DFT results

1. orthorhombic Hf3Pt4Si4 (space group Immm, no. 71): r²SCAN Hf 5d contribution to N(E_F) in states per eV per Hf atom 0.29, Pt 5d contribution to N(E_F) in states per eV per Pt atom 0.13, Si 3p contribution to N(E_F) in states per eV per Si atom 0.077
2. defect chalcopyrite CdIn2Se4 (space group I-4, no. 82): r2SCAN+SOC r²SCAN bandgap including SOC 1.32 eV [experiment: band gap = 1.3 eV (β, indirect, absorption edge)]
3. hexagonal Mg14MnBi (space group P-6m2, no. 187): r²SCAN shear modulus μ 20.0 GPa, E 51.8 GPa, Poisson's coefficient ν 0.29, crystallographic density D_x 2.80 g/cm³, bulk modulus 41.4 GPa, elastic anisotropy (universal index) 0.20
4. RbHoMgCl6 (space group P-31c): r2SCAN+rVV10 density of states effective mass for electrons 5.9 mₑ, conduction-band effective DOS at 300 K 3.6e+20 cm^-3, gap to the next-higher conduction band 0.00 eV, effective mass of holes 7.0 mₑ, density of states effective mass of holes 14 mₑ, effective density of states in the valence band at 300 K 1.3e+21 cm^-3
5. cubic Hf3NiAl2C (space group Fd-3m, no. 227): r²SCAN ε_1 at 633 nm -1.0, imaginary part of the relative permittivity at 633 nm 20
6. tetragonal Eu2Pt4AlSi3 (space group P-4m2, no. 115): r²SCAN Eu-projected spin moment magnitude from a calculation with spin-orbit coupling 6.67 Bohr magnetons
7. orthorhombic Ca3InAs2N (space group Immm, no. 71): r²SCAN volume per atom 22.0 Å³ per atom
8. monoclinic La3Si2O7Cl3 (space group P2_1, no. 4): r²SCAN bulk elastic modulus 85 GPa
9. monoclinic Co3Zn22 (space group C2/m, no. 12): r²SCAN nearest-neighbour bond length d(Co–Zn) 2.46 Å, NN Zn–Zn separation 2.52 Å
10. tetragonal Ag6TaVS8 (space group P-4m2, no. 115): r2SCAN+rVV10 E_form -0.46 eV atom⁻¹
11. GdOCl (space group P4/nmm): r2SCAN shifted to the HSE06 gap index of refraction at 589 nm for light polarized perpendicular to the c-axis 2.00, refractive index along the c axis at 589 nm 1.96
12. orthorhombic SrNdCuSe2S (space group Cmcm, no. 63): r²SCAN (remark: 4f levels left out) energy above the convex hull 2 meV per atom, crystallographic density D_x 5.48 g/cm³